According to DFT (r2SCAN), RbKNaSb (space group P63mc) has a Hill shear modulus of 9.20 GPa, a Hill-averaged Young's modulus of 22.84 GPa, an elastic modulus C11 of 30.86 GPa, an elastic modulus C12 of 9.47 GPa and an elastic modulus C13 of 7.23 GPa.
At the DFT (LDA) level, Hf2ZrO (space group Cc) (+1% biaxial strain in the (001) plane) shows an average DOS within approximately ±0.2 eV of the Fermi level of 0.384 states/eV per atom.